First-principles data

formula  symmetry  case  method  remark  result
amorphous GeSe  -  reaction Ge-Se + H2 → Ge-H + H-Se of one molecule with one Ge-Se bond, lowest found in a search over such bonds  r2SCAN+rVV10  barely checked against measurements; a learned potential made the glass; probably about 0.2 eV too low, to judge by coupled cluster on molecules; a higher saddle may lie on the way  transition state energy ETS (referenced to the free gas and pristine glass) 0.85 eV
amorphous Si₃N₄ terminated with 4.3 F and 4.3 NH per nm²  -  surface N atom (bonded to H and Si, and to O of the adsorbate; 0.4 Å below the adsorbate-free surface's top heavy atom) beside reacted O3 (split into O (on N) and O2 (on Si)), 0.86 nm⁻² coverage  PBEsol ΔSCF on r2SCAN+rVV10 geometries  its lab check passed, but had no case like this; one small patch, and a learned potential made the glass; the surface is metastable, as it has a lower form; other products may be lower  N 1s core ionization energy (relative to the vacuum level of the surface with no adsorbate, calibrated using one experimental peak) 405.48 eV; ΔBE(N 1s) vs. the substrate peak 2.55 eV
monoclinic hafnia  -  N–Zr complex (Nᵢ–Zr_Hf), charge +2, spin 1/2, about C1 symmetry, nucleus: O with 3 Hf at 2.08 to 2.26 Å and 1 Zr at 2.20 Å, 2.42 Å from the atom with the most spin  DFT-HSE06  -  spin-up minus spin-down p occupation in the atom's PAW sphere 0.016 electrons
H/Ge(110) at a coverage of one H on every top-layer Ge atom  -  etch step (*Ge)(*GeH)2Ge• + ClF3(g) → (*Ge)(*GeH)2GeF + ClF2(g) (the dangling bond taking F from ClF3), A_cell = 1.36 nm²  HSE06-D3(BJ)//r2SCAN+rVV10 with a ωB97M-V cluster correction  not checked against measurements; a structure isn't fully relaxed; other bonds change too  energy of reaction for infinitely separated reactants and products -2.79 eV; E_des of the gaseous product 2.46 eV
low-density non-crystalline InGaZnO₄ (mass density 5.53 g/cm³)  -  O atom (neighbours Ga at 1.90 Å (which has 4 O), Zn at 1.96 Å (5 O), In at 2.07 Å (4 O); 2.66 Å from the defect) at an O vacancy (charge 0; the missing O was bonded to 4 In; nearest metals In at 2.0 Å, In at 2.1 Å, In at 2.5 Å, In at 2.5 Å and Ga at 3.5 Å)  r2SCAN with a full core hole  such values missed their lab check; a learned potential made the glass  O K-edge onset energy relative to that of the same atom in the defect-free cell -0.68 eV; O K-edge XAS spectral centroid relative to that of the same atom in the absence of the defect -0.18 eV
a-SiO₂ (4.1 OH/nm²)  -  band of the rock of CH2 bonded to two C (mixed with the skeletal bend at CH2 bonded to two C; the lower in wavenumber of 2 such; one mode per cell) at the reacting site after the step O-H* + SiMe3(NC4H8) → O-SiMe2(NC4H8)* + CH4, 1.5 nm² per periodic cell  r2SCAN+rVV10  such values missed their lab check in r2SCAN+rVV10; one small patch, and a learned potential made the glass; the product may have lower forms  harmonic vibrational wavenumber ν̃ 577 cm^-1; harmonic band position after H → D exchange 473 cm^-1
vitreous TiSi₂O₆  -  reaction Ti-O + NH3 → Ti-NH2 + H-O of one molecule with one Ti-O bond, at one 1.82 Å bond picked for a low transition state, with the attacked Ti bonded to 6 O, and the leaving O to 1 Si and 1 Ti at an angle of 140° to the bond, in the product  r2SCAN+rVV10  a learned potential made the glass; other bonds change too; the attacked bond doesn't fully break  Bader charge on Ti at the site of attack 2.27 e; net atomic charge of the leaving O from Bader analysis -1.46 e; net Bader charge on the reacting molecule's N -1.36 e; net Bader charge on the transferring H 0.69 e
ScAl  Pm-3m  Ru migration by the vacancy mechanism, starting from Ru on Sc's site and a vacancy of Sc, whose lowest pair has Ru moved to Al's site, rich limits set by the pure elements or spontaneous vacancies, ignoring other compounds  DFT-r2SCAN  this method missed its lab check; the whole cell distorts, so it may depend on the cell's size; may not be converged with the cell's size; an upper bound; diffusion in real samples may be far faster  activation energy of diffusion with equilibrium vacancies, Sc-rich 2.58 eV; activation energy of diffusion with equilibrium vacancies, Al-rich 1.59 eV
ZrN (zirconium nitride)  Fm3̄m, cubic  Be incorporated on the Zr sublattice (BeZr)  optB86b-vdW on r2SCAN geometries  not checked against measurements  solution energy of Be relative to bulk Be and bulk Zr 3.11 eV
(0001)-oriented α-Al₂O₃ with a hydroxylated surface, 15.3 bridge-bonded OH per nm²  -  reaction O-AlEt2* + O3 → O-AlEt(OOOEt)* (oxidant's insertion; following O-H* + AlEt3 → O-AlEt2* + C2H6; the grafted Al is bonded to one O and one OH of the surface), in-plane supercell area 1.37 nm²  ωB97M-V//r2SCAN+rVV10  not checked against measurements; an electron probably moves on adsorption; the surface has already gained unpaired spins  binding energy before reaction (negative if bound) -1.59 eV
hydroxylated monoclinic ZrO2(-111), with 4.5 bridging OH per nm²  -  C atom (in C3H9NOZr; bonded to 3 H and C) of the adsorbed product of the step (O)2Zr(NEtMe)2* + H2O → (O)2Zr(NEtMe)(OH)* + HNEtMe (earlier: Zr(NEtMe)4 binds at O-H and loses NEtMe as HNEtMe, then the grafted group loses NEtMe as HNEtMe to another O-H), coverage 0.75 per nm²  r2SCAN+rVV10  the product may have lower forms  C-H bond length (min) 1.09 Å; d_max(C–H) 1.10 Å; d(C–C) 1.52 Å; vertical distance above the highest heavy atom of the adsorbate-free surface 2.5 Å
reaction Ru(cod)(CO)3* → Ru(CO)3* + cod* on Ru(0001) precovered with 7.5 CO per nm²  -  1.59 nm² cell, cod: 1,5-cyclooctadiene  optB88-vdW//rev-vdW-DF2  the same calculation in rev-vdW-DF2 missed its lab check on clean surfaces' barriers; only an estimate, as no saddle converged  apparent activation energy relative to the gas-phase reactant -0.80 eV; transition-state destabilization relative to the clean surface, both energies referenced to the gas (positive = less stable) 0.92 eV
diffusion of the pair of substitutional P and a vacancy on Si sites along the (114)[1-10] symmetric tilt grain boundary in C11b MoSi2  -  -  RPBE  not checked against measurements  segregation energy relative to the same defect in bulk MoSi₂ (negative = favourable) -1.92 eV
the reaction MoO2Cl2* + Al* → MoO2Cl* + AlCl* on Mo(110) precovered with 14.3 Al per nm²  -  1.12 nm² cell  harmonic transition-state theory on r2SCAN+rVV10//rev-vdW-DF2  the same calculation in rev-vdW-DF2 missed its lab check on clean surfaces' barriers; it may split as it lands; the barrier may be too low, as DFT didn't follow the whole path; may be too fast, as any rise to the separated fragments isn't counted  log10 of the forward rate constant in s⁻¹ at 200 °C, per site at unit coverages -0.1; log10 of the forward rate constant in s⁻¹ at 300 °C, per site at unit coverages 2.2; log10 of the forward rate constant in s⁻¹ at 400 °C, per site at unit coverages 3.7
a Si dangling bond (backed by one Ge, one O and one Si) near the interface of HfO2/SiO2 on Si0.5Ge0.5(001) strained to Si  -  0.4 Å into the Si0.5Ge0.5 from interface 4, the lower (001) face of Si0.5Ge0.5 against SiO2, total charge 0, reaction: Si-H + H′2 → Si-H′ + HH′  HSE06 + transition-state theory with a kT/h prefactor  one path at one site in one model; this method missed its lab check  log₁₀ of the forward reaction rate (s⁻¹) including zero-point energy at 125 °C -16.0; log₁₀ of the forward reaction rate (s⁻¹) including zero-point energy at 400 °C -3.9
amorphous In-Zn-O with In:Zn = 1:2  -  O atom (neighbours Zn at 2.05 Å (which has 4 O), In at 2.09 Å (4 O), In at 2.11 Å (5 O); 2.55 Å from the defect) at an O vacancy holding two H (charge 0; as two H on metals; the missing O was bonded to 2 In and 1 Zn; nearest metals Zn at 1.8 Å, In at 1.9 Å, In at 2.4 Å, In at 3.1 Å and Zn at 3.6 Å)  LAK on r2SCAN geometries  such values missed their lab check; a learned potential made the glass  NQCC C_Q for ¹⁷O -5.36 MHz; EFG asymmetry parameter η 0.85
H/Si(110) (H-capped everywhere but the reacting site)  -  band of the bend of SiH bonded to Ge and two Si (2 modes per cell) beside the reacting site before the step BH3(g) → BH2* + H* (at two bonded surface atoms (bare Ge and bare Ge)), 1.3 nm² per periodic cell  DFT-PBEsol  not checked against measurements; rough, from few k-points  infrared intensity per cell, sum of the two in-plane polarizations 510 km/mol
amorphous In-Ga-Zn-O (In:Ga:Zn = 2:1:2)  -  hydroxyl's O at interstitial H (charge +1)  DFT-r2SCAN  such values missed their lab check; a learned potential made the glass; some sites aren't minima in HSE06; some sites include a lasting rearrangement of the glass  mean absolute nuclear quadrupole coupling constant C_Q of oxygen-17 across the 6 sites bonded to 2 indium and 1 zinc neighbours 4.51 MHz; mean absolute nuclear quadrupole coupling constant C_Q of oxygen-17 across the 4 sites bonded to 1 indium and 1 zinc neighbours 5.54 MHz; mean absolute nuclear quadrupole coupling constant C_Q of oxygen-17 across the 4 sites bonded to 1 indium and 2 zinc neighbours 5.70 MHz
Si_Ga near the Al₂O₃/GaN(0001) interface  -  at a depth of 3.5 Å in GaN, measured from interface 1 between its Ga face (0001) and Al₂O₃  HISS  one site in one model; shallow levels aren't counted  defect charge q stable over the whole GaN bandgap 1 e
the aqueous cleavage of the W-O bond of WO2(OH)-OWO2OH (a cluster model of WO3) by water  -  2 further explicit waters, in pure water, hydrolysis  ωB97M-V/C-PCM//B3LYP-D4  this method missed its lab check; includes the metal's uptake of water; the metal may hold too few waters; forms with a further bridge, which can be much lower, were left out  Gibbs free energy of association of the separated reactants into the reactant complex at 25 °C -47.3 kJ/mol; ΔG(separated reactants → product complex) at 25 °C -24.3 kJ/mol
scandium-doped wurtzite Zn₀.₆₇Mg₀.₃₃O (8.33% of the cation sites) with 4.17% compensating cation vacancies  -  single-domain, fully relaxed Zn₂₆Mg₁₆Sc₄O₄₈ supercell, one special quasi-random structure  DFT-r2SCAN  the same calculation in r2SCAN+rVV10 missed its lab check; uncertain, as one strain is very soft  piezo coefficient d31 -15.9 pm/V; piezo coefficient d15 -7.3 pm/V
reaction Co(iPr-amd)2* → Co(CH3CH(CH2)NC(CH3)NCH(CH3)CH3)(iPr-amd)* + H* on Co/Si-terminated CoSi(100) precovered with 14.1 Si per nm²  -  1.56 nm² cell, iPr-amd: N,N'-diisopropylacetamidinate  harmonic transition-state theory on RPBE//rev-vdW-DF2  the surface itself rearranges; DFT didn't follow the whole path; may be too fast, as any rise to the separated fragments isn't counted; may be bound too weakly, as this method favours another spin  log10 of the reactive uptake coefficient per gas-surface collision at T = 300 °C -31.8
β-gallium(III) oxide  -  Ca–Al complex (CaGa–AlGa), charge +1, spin 1, on the Ga site with 6 O at a mean 2.00 Å and the Ga site with 6 O at a mean 2.00 Å, about C1 symmetry, nucleus: Ca with 6 O at 2.12 to 2.31 Å, part of the defect, 2.31 Å from the atom with the most spin  DFT-HSE06  the isotropic part lacks core polarization  ⁴³Ca Fermi-contact hyperfine constant 2.61 MHz; anisotropic ⁴³Ca hyperfine constant b (A∥ = a + 2b) -0.22 MHz
the reaction CH3NH* → CH2NH* + H* on Pt(111)  -  -  rev-vdW-DF2  -  C–H distance in the transition state, breaking bond 1.45 Å; magnitude of the imaginary vibrational wavenumber at the saddle point, slab kept rigid 707 cm^-1; net QTAIM charge on the adsorbate in the transition state 0.06 e; ZPE correction to the forward barrier -0.17 eV